Computed values

Sc4PSe3 (#139); r2SCAN; density ρ: 4.645 g/cm³; mean distance to the closest neighbouring atom: 2.639 Å; length of lattice vector a: 5.407 Å; unit cell dimension c: 10.95 Å; average P-site bond length (6 nearest neighbors): 2.644 Å
CsTlMnCl4Br2 (I-4m2); HSE06; density ρ: 4.142 g/cm³; mean distance to the closest neighbouring atom: 2.629 Å; length of lattice vector a: 7.366 Å; unit cell dimension c: 10.25 Å; average Tl-site bond length (12 nearest neighbors): 3.674 Å
SeO2Br2 (#123); r2SCAN; density ρ: 4.232 g/cm³; mean distance to the closest neighbouring atom: 2.108 Å; length of lattice vector a: 3.682 Å; unit cell dimension c: 7.837 Å; average Se-site bond length (4 nearest neighbors): 1.841 Å
PtGe4S2Te3 (#8); PBEsol; density ρ: 7.104 g/cm³; mean distance to the closest neighbouring atom: 2.655 Å; length of lattice vector a: 6.921 Å; b-axis lattice constant: 4.002 Å; unit cell dimension c: 15.90 Å; β (conventional cell): 98.02 °
YScSe (P4/nmm); r2SCAN; density ρ: 5.376 g/cm³; mean distance to the closest neighbouring atom: 2.910 Å; length of lattice vector a: 4.042 Å; unit cell dimension c: 8.048 Å; average Se-site bond length (9 nearest neighbors): 2.950 Å
Rb4KNaAs2 (#187); r2SCAN; density ρ: 2.993 g/cm³; mean distance to the closest neighbouring atom: 3.456 Å; length of lattice vector a: 5.678 Å; unit cell dimension c: 11.00 Å; average As-site bond length (11 nearest neighbors): 3.609 Å
TaPt3 (#221), -2% isotropic strain within the (110) plane; r2SCAN; density ρ: 20.39 g/cm³; mean distance to the closest neighbouring atom: 2.754 Å; min. Ta–1NN distance: 2.754 Å; longest Ta–neighbour distance in the first coordination sphere: 2.908 Å; lattice strain perpendicular to the (110) planes: 3.480 %
KTlBiH (P3m1); r2SCAN; density ρ: 6.267 g/cm³; mean distance to the closest neighbouring atom: 2.389 Å; length of lattice vector a: 4.782 Å; unit cell dimension c: 6.067 Å; average distance from the Tl site to its first coordination shell: 1.886 Å
Zn2Ta3O8 (C2/m); r2SCAN; density ρ: 8.491 g/cm³; mean distance to the closest neighbouring atom: 1.987 Å; length of lattice vector a: 10.34 Å; b-axis lattice constant: 5.870 Å; unit cell dimension c: 5.298 Å; β (conventional cell): 102.8 °
Nb5MnIr4 (#123); r2SCAN; density ρ: 13.74 g/cm³; mean distance to the closest neighbouring atom: 2.732 Å; length of lattice vector a: 2.912 Å; unit cell dimension c: 18.36 Å; average Ir-site bond length (12 nearest neighbors): 2.839 Å
VHfS2Se2 (P-3m1); rev-vdW-DF2; density ρ: 5.936 g/cm³; mean distance to the closest neighbouring atom: 2.522 Å; length of lattice vector a: 3.508 Å; unit cell dimension c: 11.85 Å; average Hf-site bond length (6 nearest neighbors): 2.523 Å
TiNi3AlGa (#25); PBEsol; density ρ: 7.267 g/cm³; mean distance to the closest neighbouring atom: 2.489 Å; length of lattice vector a: 2.753 Å; b-axis lattice constant: 2.926 Å; unit cell dimension c: 9.097 Å; average Ti-site bond length (12 nearest neighbors): 2.683 Å